DFT results

According to r2SCAN meta-GGA, a (110) slab of Ru₂Co₃Si₅ [P4/mmm, #123] (8.1 Å thick film) (remark: doubtful: it includes the strain energy of another functional's geometry) has a surface energy σ of 1.11 J/m^2.